DFT results

The etch reaction MgCl2(s) + dmpe(g) → MgCl2(dmpe)(g) (dmpe = 1,2-bis(dimethylphosphino)ethane) of bulk solid MgCl$_2$ (R-3m) was studied in r2SCAN+rVV10, where its overall reaction energy per removed atom equals 0.83 eV.

The band of the O-H stretch of weakly hydrogen-bonded OH bonded to Si (the lower in wavenumber of 2 such; one mode per cell) at the reacting site before the step O-SiMe3* + SiCl4 → O-SiCl3* + SiMe3Cl (earlier: SiMe3(NMe2) binds at O-H and loses NMe2 as HNMe2) on hydroxylated α-cristobalite SiO$_2$(101) (single silanols, 4.9 OH/nm²) (A$_{cell}$ = 1.6 nm²) was studied in r2SCAN+rVV10 (remark: not checked against measurements), where its infrared intensity I$_⊥$ (per cell, field perpendicular to the surface plane) equals 15 km/mol.

Within RPBE, near-interfacial V_O in a stack of nitrided SiO$_2$ on the polar basal planes of 4H-SiC (5.6 Å into the amorphous SiO2 from interface 1, the Si face, (0001), of 4H-SiC against nitrided SiO2, total charge 0, reaction: Si-Si + HF → Si-F + H-Si) (remark: one path at one site in one model; may include a change elsewhere in the stack; not checked against measurements) is found to have an E$_{IS}$ − E(site⁰) − E(HF, gas) of 0.16 eV and an energy of the final state with respect to the neutral site plus free HF of -2.04 eV.

Within PBEsol on HSE06 geometries, a F$_{\mathrm{i}}$-Ge$_{\mathrm{Ga}}$ pair in GaN (charge +1, spin 1/2, about C1 symmetry, nucleus: Ga with 4 N at 1.94 to 1.96 Å, 1.95 Å from the atom with the most spin) (remark: this charge is never the stable one) is found to have a ⁶⁹Ga quadrupole coupling constant of 15.7 MHz and an integrated spin magnetization in the atom's Voronoi volume of -0.004 electrons.

An O atom (bonded to 3 In and 1 Zn; 2.83 Å from the defect) at interstitial H (charge -1; as H on metal; nearest metals In at 1.8 Å, Zn at 2.7 Å, In at 2.9 Å, In at 3.3 Å and Ga at 3.3 Å) in In-Ga-Zn oxide (amorphous, 10:1:1 metal atomic ratio) was studied in r2SCAN (remark: such values missed their lab check; a learned potential made the glass; the structure isn't a minimum in HSE06; usually not the lowest form at this charge), where its ¹⁷O quadrupole coupling C_Q (eQV_zz/h) equals 3.26 MHz and its asymmetry parameter η of the electric field gradient tensor equals 0.47.

Within r2SCAN+rVV10, the ligand transfer F* + GaCl3 → Cl* + GaFCl2, which hands Cl to a top Hf atom (originally bonded to 5 F and 1 O) on a-HfO$_2$ with an areal fluorine density of 6.7×10¹⁴ cm⁻² (A = 1.19 nm² per surface cell) (remark: one patch of a glass that a learned potential made; the surface is metastable, as it has a lower form) is found to have an interatomic Cl-Hf distance in the activated complex (bond made by the reaction) of 2.47 Å, an interatomic Ga-F distance in the activated complex (bond made by the reaction) of 1.84 Å, a r(Ga-Cl) at the TS, bond broken of 3.13 Å, a r(F-Hf) at the TS, bond broken of 2.16 Å and a minimum possible magnitude of the TS imaginary frequency of 75 cm⁻¹.

MgZnO$_2$:In (space group Pmc2₁) with In substituting 12.5% of Zn, [In_Zn] = 2.6×10²¹ cm⁻³ (ordered alloy, neutral dopants in a periodic supercell, undoped r2SCAN lattice parameters, without SOC) was studied in r2SCAN (remark: not checked against measurements), where its doped-to-undoped band velocity ratio at the Fermi surface, corrected for supercell band folding equals 0.96, its Bloch character of the unfolded band at the Fermi energy equals 75 %, its In-derived fraction of the band at the Fermi level E$_F$ equals 28 % and its contribution of the replaced host atom to the band at the Fermi surface before doping equals 3.9 %.

a single manganese adatom at the B-type step edge, with its triangular microfacet, on silver (111) was studied in PBEsol (remark: the same calculation in r2SCAN+rVV10 missed its lab check on barriers), where its diffusion barrier for hops on the terrace above the step equals 0.048 eV, its activation energy for adatom hopping along the foot of the step equals 0.267 eV, its E$_a$ for step descent by hopping (initial state at the upper step edge) equals 0.466 eV, its Ehrlich–Schwöbel barrier via hopping (saddle-point energy at the step minus that on the terrace) equals 0.425 eV, its exchange barrier for interlayer transport down the step, measured from the upper-edge site equals 0.094 eV and its E$_{ES}$ (exchange), descent saddle relative to terrace saddle equals 0.054 eV.

Within harmonic transition-state theory on optB88-vdW//rev-vdW-DF2, the reaction SiH3N(CH3)2* → SiH2N(CH3)2* + H* on Si-terminated IrSi(011) (axes b < a < c) precovered with 3.8 PF3 per nm² (lateral cell area: 1.57 nm²) (remark: the same calculation in rev-vdW-DF2 missed its lab check on clean surfaces' barriers; the layer rearranges into a higher form than its reference, and a lower one may exist; may be too fast, as any rise to the separated fragments isn't counted) is found to have a 200 °C forward rate constant, log10(k/s⁻¹) of 8.7, a 300 °C forward rate constant, log10(k/s⁻¹) of 9.3 and a 400 °C forward rate constant, log10(k/s⁻¹) of 9.8.

Ge$_{\mathrm{Zr}}$ in ZrC (Fm$\bar{3}$m) (chemical potentials bounded by the elemental phases or spontaneous vacancy formation, competing compounds not considered) was studied in r2SCAN (remark: not checked against measurements), where its defect formation energy of dissolved Ge, Zr-rich chemical potentials, bulk Ge reference equals 5.87 eV and its defect formation energy of dissolved Ge, C-rich chemical potentials, bulk Ge reference equals 4.73 eV.

A Ga atom (bonded to 4 O; 2.70 Å from the defect) at interstitial H (charge -1; as a hydroxyl; nearest metals Zn at 2.5 Å, Ga at 2.7 Å, In at 2.7 Å, Zn at 2.7 Å and In at 2.9 Å) in In-Ga-Zn oxide (amorphous, 3:1:1 metal atomic ratio) was studied in r2SCAN (remark: such values missed their lab check; a learned potential made the glass; it may ionize in a larger cell; metals trap two of the electrons, and in HSE06 such forms are almost never as stable as charge +1; the sign means little, as η is near 1), where its ⁷¹Ga NMR quadrupolar coupling parameter C_Q equals -11.4 MHz and its asymmetry parameter η of the electric field gradient tensor equals 0.99.

A hydroxyl's O at interstitial H (charge +1) in amorphous Ga$_2$O$_3$ was studied in r2SCAN with half a core hole (remark: such values missed their lab check; a learned potential made the glass; some sites include a lasting rearrangement of the glass), where its defect-induced shift of the O K-edge XANES centroid for the same atom (mean of 31 sites) equals 1.25 eV, its defect-induced shift of the O K-edge XAS centroid for the same atom (lowest of 31 sites) equals 0.74 eV, its shift of the intensity-weighted mean energy of the oxygen K-edge absorption from the same atom's defect-free value, maximum over 31 sites equals 1.80 eV, its site-to-site variation in the centroid shift of the oxygen K-edge absorption spectrum (1σ, 31 sites) equals 0.31 eV, its shift of the O K-edge absorption centroid relative to the same atom without the defect, mean over the 26 sites bonded to 2 Ga equals 1.31 eV and its shift of the O K-edge absorption centroid relative to the same atom without the defect, mean over the 5 sites bonded to 3 Ga equals 0.91 eV.

Within RPBE//rev-vdW-DF2, Ru(CO)$_5$* → Ru(CO)$_4$* + CO* on NH-precovered Ru(0001) (7.5 NH/nm²) (lateral cell area: 1.59 nm²) (remark: the layer has a lower arrangement that the search missed; any barrier to entering the layer is left out; the top lies below the separated reactants or products) is found to have a TS energy vs. gas-phase reactant of -1.67 eV.

An ordered monolayer of the phosphonic acid C2H7O3P (R-PO(OH)2 → RPO3H* + H*, R = ethyl, H* on a surface anion) on adsorbate-free wurtzite-structure ZnO(10$\bar{1}$0) (coverage 2.39 molecules nm⁻², 2 per surface cell) was studied in rev-vdW-DF2 (remark: this kind of calculation missed its lab check; protons moved, so the layer isn't quite the equation's product), where its adlayer thickness from the outermost atom of the uncoated surface to that of the adsorbates, disregarding hydrogen equals 4.3 Å.

Within B2GP-PLYP-D3(BJ)//ωB97X-D3(BJ), the gas-phase dissociation CoCp(C2Me2)(CO) → CoCp(CO) + MeC≡CMe (C2Me2: 2-butyne) (remark: not checked against measurements) is found to have a D_0 of 1.86 eV.

Within PBEsol at r2SCAN's lattice, B on C's site next to S on C's site in 4H-SiC (P63mc) (4H polytype, charge +1, Cs symmetry) is found to have an average distance between the defect B atom and 4 neighboring Si atoms of 1.904 Å.